Calculations on orthorhombic SiGe2 in #20 with r2SCAN meta-GGA yield a volume of 19.9 Å³/atom.

With r2SCAN meta-GGA, we obtain for the point defect Li_Cu (next to 8 Al, 5 Cu and 1 Ir) in orthorhombic IrCo4Cu3Al8 in #25 (sublattice concentration 1/6) a density of states within about 0.4 eV of the Fermi level of 0.286 states/eV per atom, a spin polarisation near the Fermi level of 10.78 %, a net spin moment of the cell of 4.843 μB and a largest spin moment on one atom of 1.065 μB.

Calculations on the point defect Pb_V in tetragonal YVO4 in #141 (sublattice concentration 1/6) with DD-r2SCANH yield a theoretical gap between filled and empty levels of 0.000 eV.

With DFT-LDA, we obtain for a two-dimensional crystal of monoclinic ScTl5S4 in #12 (1 ML) an electron affinity of 4.23 eV.

Calculations on monoclinic CaY3Zr2N6 in #12 with r2SCAN+rVV10+SOC (remark: doubtful: it includes the strain energy of another functional's geometry) yield a formation energy of -1.96 eV/atom.

With r2SCAN meta-GGA, we obtain for monoclinic YSc2WHf3N8 in #12 a mean distance from Sc to its 6 nearest neighbours of 2.295 Å and a mean distance from Y to its 6 nearest neighbours of 2.336 Å.

With DFT (PBEsol), we obtain for the point defect Ga_Ge (next to 2 C and 2 Ge) in tetragonal Ge4SiC in #119 (sublattice concentration 1/20) a substitution energy of -0.28 eV.

Calculations on tetragonal ordered In0.2Al0.8N in #82 with DFT (PBEsol) yield an elastic Debye temperature of 720.9 K.

Calculations on the point defect Ti_Zr (5-fold site) in triclinic Zr4N3 in #2 (sublattice concentration 1/16) with r2SCAN+SOC yield a density of states within about 0.4 eV of the Fermi level of 0.372 states/eV per atom.

With DFT (PBEsol), we obtain for a (100)-oriented tetragonal Cs2MoOF5 surface in #107 (9.7 Å thick layer) an ionization energy of 4.25 eV.

Calculations on tetragonal ordered Ti3Mo0.5W0.5Fe2 in #139 with mBEEF yield a density of states within about 0.4 eV of the Fermi level of 0.619 states/eV per atom.

Calculations on a (100)-oriented orthorhombic ZrTi2SiO8 surface in #65 (9.5 Å thick layer) with HISS yield an electron affinity of 4.75 eV.

With HSE06 hybrid DFT, we obtain for the (100) surface of Zr2Rh2Au in P4/mbm (3.7 Å film) a theoretical band gap of 0.00 eV.

Calculations on tetragonal CaZn3Ga in #107 with r2SCAN meta-GGA yield a density of states within about 0.4 eV of the Fermi level of 0.377 states/eV per atom.

Calculations on a (010)-oriented monoclinic RbKSe5 surface in #8 (16.8 Å thick layer) with HSE06 hybrid DFT yield a mean distance to the nearest neighbour of 2.646 Å, a distance between the film's outermost nuclei of 16.69 Å and a shortest distance between two atoms of 2.327 Å.

With BEEF-vdW, we obtain for the point defect Au_Cu (next to 8 Cu) in beta1-Cu3Al (sublattice concentration 1/24) a density of states within about 0.4 eV of the Fermi level of 0.270 states/eV per atom.

With r2SCAN meta-GGA, we obtain for rhombohedral Ni3AuBi8 in #148 a lattice constant a of 9.468 Å, a lattice constant c of 11.33 Å, a density of 11.58 g/cm³, a mean distance to the nearest neighbour of 2.686 Å and a shortest distance between two atoms of 2.647 Å.

With WC, we obtain for the (100) surface of TaRh2Zn in I4/mmm (10.2 Å film) (remark: doubtful: it includes the strain energy of another functional's geometry) a surface energy of 2.58 J/m2.

With DFT-LDA, we obtain for SrIr2Si2 in I4/mmm (remark: doubtful: it includes the strain energy of another functional's geometry) a formation energy of -0.91 eV/atom.

Calculations on the point defect Sn_Ti in orthorhombic TiBr2I in #63 (sublattice concentration 1/8) with rVV10 yield a lattice constant a of 11.41 Å, a lattice constant b of 6.962 Å, a lattice constant c of 6.481 Å, a mean distance from the doped site to its 8 nearest neighbours of 3.132 Å and a change in volume per atom of 4.861 %.

Calculations on a (11-20)-oriented trigonal Hf3NbAl2 surface in #164 (9.5 Å thick layer) with vdW-DF-cx yield a density of states within about 0.2 eV of the Fermi level of 0.854 states/eV per atom.

Calculations on a (010)-oriented monoclinic TbHO2 surface (7.3 Å thick layer) with DFT (PBEsol) yield a distance between the film's outermost nuclei of 7.242 Å and a shortest distance between two atoms of 0.975 Å.

With DFT (PBEsol), we obtain for the point defect Rh_Cu in B2 PdCu (sublattice concentration 1/16) a substitution energy of 1.06 eV.

Calculations on a (100)-oriented orthorhombic Ba2GaSe surface in #63 (9.4 Å thick layer) with SG4 yield a work function of 2.01 eV.